Crystal  Space group  Case  Method  Remark  Axial ⁴⁷Ti hyperfine coupling b (A∥ = a + 2b) [MHz]
hafnium zirconium oxide (HfZrO₄)  #7  La dopant on a Zr site adjacent to a Ti dopant on a Hf site, polar orthorhombic phase, Hf and Zr in alternate (001) planes, charge -2, spin 1/2, about C1 symmetry, nucleus: Ti with 7 O at 1.92 to 2.48 Å, part of the defect and with the most spin  DD-PBE0 on HSE06 geometries  transition-metal guests' couplings missed their lab check; the orbital term is left out, and may be large  16.3
MgO  Fm-3m  Ti on Mg's site, charge +1, spin 1/2, about D4h symmetry, nucleus: Ti with 6 O at 2.01 to 2.09 Å, part of the defect and with the most spin  PBEsol on HSE06 geometries  transition-metal guests' couplings missed their lab check; the orbital term is left out, and may be large  16.2